Simulation summary

Calculations on HfO2:Gd (Pca2₁, 12.5% cation-site substitution, 3.12% of O sites vacant for charge balance) ((111) film, εxx = εyy = +2%, single SQS cell (Hf28Gd4O62)) with r2SCAN+rVV10 (remark: not checked against measurements) yield a direction-averaged clamped-strain static permittivity of 26.8, an εzz^S (static, z along the film normal) of 26.8, a mean optical dielectric constant of 4.61, a static dielectric constant for E ∥ a (long axis), clamped cell of 21.3, a low-frequency dielectric constant along [010], clamped cell of 26.8 and a static relative permittivity εr along the polar c-axis at constant strain of 32.2.
With PBEsol, we obtain for ZrO2 in the monoclinic P21/c phase with cation-site fractions of 3.12% Al and 3.12% Sc and a compensating O-site vacancy fraction of 1.56% (cell and ions relaxed to zero stress, single Zr30AlScO63 SQS cell) a direction-averaged clamped-strain static permittivity of 20.6, a smallest principal component of the clamped static dielectric tensor of 17.4, a middle principal static relative permittivity at fixed strain of 21.6 and an ε_max^S (static, largest principal value) of 22.9.
With r2SCAN, we obtain for monoclinic (P21/c) ZrO2 with Ga on 6.25% of the cation sites and V on 6.25% of the cation sites (stress-free, one quasi-random Zr28Ga2V2O64 cell) a direction-averaged clamped-strain static permittivity of 22.2, a smallest principal component of the clamped static dielectric tensor of 17.0, a middle principal static relative permittivity at fixed strain of 24.0 and an ε_max^S (static, largest principal value) of 25.5.
Calculations on Ge/Ti co-substituted Hf0.5Zr0.5O2 (monoclinic, P21/c) with cation fractions of 3.12% and 3.12%, respectively (cell and ions relaxed to zero stress, single Hf15Zr15GeTiO64 SQS cell) with r2SCAN yield a direction-averaged clamped-strain static permittivity of 19.8, a smallest principal component of the clamped static dielectric tensor of 16.3, a middle principal static relative permittivity at fixed strain of 20.1 and an ε_max^S (static, largest principal value) of 22.9.
Calculations on tetragonal (P42/nmc) Hf0.5Zr0.5O2 with Ga on 6.25% of the cation sites and compensating vacancies on 1.56% of the O sites (stress-free, one quasi-random Hf15Zr15Ga2O63 cell) with r2SCAN+rVV10 (remark: this method missed its lab check; linear only in small fields) yield a direction-averaged clamped-strain static permittivity of 54.2, a smallest principal component of the clamped static dielectric tensor of 18.7, a middle principal static relative permittivity at fixed strain of 61.0 and an ε_max^S (static, largest principal value) of 83.0.
Calculations on Hf0.5Zr0.5O2:La (Pca2₁, 6.25% cation-site substitution, 1.56% of O sites vacant for charge balance) (cell and ions relaxed to zero stress, single Hf15Zr15La2O63 SQS cell) with HSE06 yield a direction-averaged clamped-strain static permittivity of 23.8, a static dielectric constant for E ∥ a (long axis), clamped cell of 20.9, a low-frequency dielectric constant along [010], clamped cell of 24.9 and a static relative permittivity εr along the polar c-axis at constant strain of 25.7.
With PBEsol, we obtain for monoclinic P21/c Hf0.5Zr0.5O2 with 12.5% of the cation sites substituted by V and 3.12% left vacant for charge compensation (cell and ions relaxed to zero stress, single Zr14Hf13V4O64 SQS cell) a direction-averaged clamped-strain static permittivity of 21.6, a smallest principal component of the clamped static dielectric tensor of 17.9, a middle principal static relative permittivity at fixed strain of 22.7 and an ε_max^S (static, largest principal value) of 24.3.
With LDA, we obtain for rutile TiO2 with 2 Pb for Ti and 2 O vacancies in 8 formula units (lowest arrangement found, stress-free, space group Cm, the ideal rutile cell's axes a ≤ b, single domain at 0 K and fixed strain) (remark: the same calculation in r2SCAN+rVV10 missed its lab check; the rutile cell is probably only metastable; the rutile cell is partly reconstructed; the cell is polar, so this may be a frozen ferroelectric's response; undoped rutile TiO2 comes out much too soft) a directionally averaged static relative permittivity εr of 54.0, a zero-frequency relative permittivity along a of 60.5, a b-axis static k value of 60.5 and a zero-frequency relative permittivity for E ∥ c of 41.1.
With LDA, we obtain for Pb-substituted Ruddlesden-Popper Sr3Ti2O7 (2 Pb on Sr sites per 2 f.u.) (lowest arrangement found, stress-free, space group P-1, the ideal Ruddlesden-Popper cell's axes a ≤ b, single domain at 0 K and fixed strain) (remark: the same calculation in r2SCAN+rVV10 missed its lab check) a directionally averaged static relative permittivity εr of 87.3, a zero-frequency relative permittivity along a of 137, a b-axis static k value of 65.0 and a zero-frequency relative permittivity for E ∥ c of 59.7.
Calculations on polar Pca2₁ ZrO2 with cation-site fractions of 12.5% Y and 6.25% Mo (cell and ions relaxed to zero stress, single Zr26Y4Mo2O64 SQS cell) with r2SCAN+rVV10 yield a direction-averaged clamped-strain static permittivity of 26.6, a static dielectric constant for E ∥ a (long axis), clamped cell of 21.3, a low-frequency dielectric constant along [010], clamped cell of 29.0 and a static relative permittivity εr along the polar c-axis at constant strain of 29.7.
With r2SCAN+rVV10 with PBEsol's Born charges and ε∞, we obtain for perovskite SrTiO3 with 4 Ca for Sr in 8 formula units (one quasi-random cell, (001) film at +2% biaxial strain, space group Pm, pseudocubic axes a ≤ b, single domain at 0 K and fixed strain) (remark: this method missed its lab check; the perovskite cell's tilts and polarity may come from its cation order; for one orientation of the dopants; the cell is polar, so this may be a frozen ferroelectric's response; omits the quantum motion that keeps real SrTiO3 non-polar) a directionally averaged static relative permittivity εr of 62.3, a zero-frequency dielectric constant for E ⊥ film plane of 64.4, a zero-frequency relative permittivity along a of 33.4, a b-axis static k value of 89.0 and a zero-frequency relative permittivity for E ∥ c of 64.4.
With r2SCAN+rVV10 with PBEsol's Born charges and ε∞, we obtain for rutile TiO2 with 2 Ti replaced by Er and 1 oxygen vacancy in a supercell of 8 formula units (most stable configuration found, fully relaxed cell, orthorhombic Imm2, parent rutile axes with a ≤ b, monodomain, constant strain, T = 0 K) (remark: this method missed its lab check; undoped rutile TiO2 comes out much too soft) a directionally averaged static relative permittivity εr of 34.0, a zero-frequency relative permittivity along a of 30.2, a b-axis static k value of 30.2 and a zero-frequency relative permittivity for E ∥ c of 41.6.
Calculations on Gd+Nb co-substituted HfO2 with the tetragonal P42/nmc structure (cation-site fractions: 3.12% Gd, 3.12% Nb) (cell and ions relaxed to zero stress, single Hf30GdNbO64 SQS cell) with r2SCAN+rVV10 (remark: this method missed its lab check) yield a direction-averaged clamped-strain static permittivity of 72.3, a smallest principal component of the clamped static dielectric tensor of 17.8, a middle principal static relative permittivity at fixed strain of 92.0 and an ε_max^S (static, largest principal value) of 107.1.
With LDA, we obtain for polar orthorhombic (Pca21) HfO2 with Si on 6.25% of the cation sites ((111) film at +1% biaxial strain, one quasi-random Hf30Si2O64 cell) (remark: not checked against measurements) a direction-averaged clamped-strain static permittivity of 24.5, an εzz^S (static, z along the film normal) of 25.3, a mean optical dielectric constant of 5.06, a static dielectric constant for E ∥ a (long axis), clamped cell of 19.4, a low-frequency dielectric constant along [010], clamped cell of 27.2 and a static relative permittivity εr along the polar c-axis at constant strain of 27.0.
With r2SCAN+rVV10, we obtain for ZrO2:Pb (Pca2₁, 3.12% cation-site substitution, 1.56% of O sites vacant for charge balance) (cell and ions relaxed to zero stress, single Zr31PbO63 SQS cell) a direction-averaged clamped-strain static permittivity of 25.5, a static dielectric constant for E ∥ a (long axis), clamped cell of 22.0, a low-frequency dielectric constant along [010], clamped cell of 26.6 and a static relative permittivity εr along the polar c-axis at constant strain of 28.0.
With LDA, we obtain for HfO2 in the monoclinic P21/c phase with cation-site fractions of 6.25% Gd and 3.12% Ce and a compensating O-site vacancy fraction of 1.56% (cell and ions relaxed to zero stress, single Hf29Gd2CeO63 SQS cell) a direction-averaged clamped-strain static permittivity of 18.2, a smallest principal component of the clamped static dielectric tensor of 15.3, a middle principal static relative permittivity at fixed strain of 18.9 and an ε_max^S (static, largest principal value) of 20.3.